Formula; Symmetry; Theory; Remark; Result
D019 Ti3In; P63/mmc; r2SCAN; -; formation energy -0.18 eV per atom
tetragonal ditantalum boride (101) deposited on perovskite yttrium scandate (001); -; r2SCAN+rVV10 with HSE06 band edges; this method failed a lab check: a barrier's change between two metals on one substrate; "electron barrier 2.56 eV; hole barrier 3.74 eV"